Computed values

Task: estimate the r2SCAN meta-GGA result for CoMoCu (P4/nmm).
Answer: average DOS within approximately ±0.2 eV of the Fermi level 0.702 states/eV per atom

Task: estimate the GGA-PBEsol result for Zn2ZrN2 (P-3m1) (on the lattice of Mg2ZrN2).
Answer: average DOS within approximately ±0.2 eV of the Fermi level 0.122 states/eV per atom, Drude plasma energy ħω_p averaged over directions 2.441 eV, intraband plasma energy for polarisation parallel to the basal plane 2.754 eV, intraband plasma energy for polarisation parallel to the c axis 1.646 eV, mean ρ_0 × λ over crystal directions 46.05 10⁻¹⁶ Ω m² and product of resistivity and electron mean free path in the ab plane 37.95 10⁻¹⁶ Ω m²

Task: estimate the HSEsol result for TaNi2Si2 (I4/mmm).
Answer: average DOS within approximately ±0.2 eV of the Fermi level 0.236 states/eV per atom

Task: estimate the r2SCAN meta-GGA result for Ba-I.
Answer: average DOS within approximately ±0.2 eV of the Fermi level 1.260 states/eV per atom, mean Fermi velocity ⟨v_F⟩ 3.945 10⁵ m/s, G_VRH 6.15 GPa, VRH-averaged elastic modulus E 14.89 GPa, elastic constant C11 12.93 GPa and elastic constant C12 6.38 GPa
In the lab, it shows a shear modulus of 4.86 GPa (bcc, 298 K, annealed), a Young's modulus of 13 GPa (bcc), a C11 of 12.6 GPa (single crystal) and a C12 of 8 GPa (single crystal).

Q: What does DFT-LDA give for NbNi3 (Pm-3n)?
A: The average DOS within approximately ±0.2 eV of the Fermi level is 0.891 states/eV per atom.

Task: estimate the MS2 result for Sc3PdGa2 (P4/mmm).
Answer: average DOS within approximately ±0.2 eV of the Fermi level 0.416 states/eV per atom

Task: estimate the rVV10 result for WTaTe4 (R3m).
Answer: average DOS within approximately ±0.2 eV of the Fermi level 0.543 states/eV per atom

Task: estimate the GGA-PBEsol result for Nb3Co2In3 (P-62m).
Answer: average DOS within approximately ±0.2 eV of the Fermi level 0.544 states/eV per atom, spin polarisation in the vicinity of the Fermi level -10.56 %, G_VRH 72.29 GPa, VRH-averaged elastic modulus E 188.2 GPa, elastic constant C11 256.8 GPa and elastic constant C12 105.9 GPa

Task: estimate the r2SCAN-L result for Hf2RhCu3 (P4mm).
Answer: average DOS within approximately ±0.2 eV of the Fermi level 0.496 states/eV per atom

Task: estimate the HSE06 hybrid DFT result for HfZrMo2Si2 (I4mm).
Answer: average DOS within approximately ±0.2 eV of the Fermi level 0.394 states/eV per atom

Q: What does MS2 give for La2NiP2 (I4/mmm) (+3% biaxial strain in the (100) plane, other dimensions held)?
A: The average DOS within approximately ±0.2 eV of the Fermi level is 0.267 states/eV per atom.

Task: estimate the GGA-PBEsol result for SrCuSbF (P4/nmm).
Answer: average DOS within approximately ±0.2 eV of the Fermi level 0.229 states/eV per atom, G_VRH 25.74 GPa, VRH-averaged elastic modulus E 67.51 GPa, elastic constant C11 86.35 GPa, elastic constant C12 52.86 GPa and elastic constant C13 46.66 GPa